Compound; Case; Method; Remark; O 1s BE shift (initial state only) vs. mean O BE of the defect-free film [eV]; Initial-state contribution to the O 1s binding energy shift, referenced to the same atom with no defect present [eV]
amorphous oxide with a metal composition of In:Ga:Zn = 3:2:1; "O atom (bonded to 3 In and 1 Ga; 2.74 Å from the defect) at an O vacancy holding one H (charge +1; as H on metal; the missing O was bonded to 3 In and 1 Ga; nearest metals In at 2.1 Å, In at 2.3 Å, In at 2.3 Å, Ga at 2.4 Å and Ga at 3.7 Å)"; r2SCAN; "not checked against measurements; a learned potential made the glass; without the cell's charged background, about 0.2 eV higher per unit of positive charge; with the core hole its sign may differ"; 0.14; 0.08